Calculated properties

Within HSE06 ΔSCF on r2SCAN+rVV10 geometries, a surface Si atom (bonded to 3 Si, and to O of the adsorbate; level with the adsorbate-free surface's top heavy atom) beside reacted acetic acid (turned into C2H5O2 (with H from the slab, on Si)) on fully H-covered Si(110) (one terminal H per top Si) (coverage 0.80 per nm²) (remark: other products may be lower) is found to have a core-level Si 2p3/2 binding energy (from the vacuum level of the adsorbate-free surface, calibrated to one measured line) of 104.75 eV and a core-level Si 2p3/2 binding-energy shift (relative to the substrate's own line) of 0.79 eV.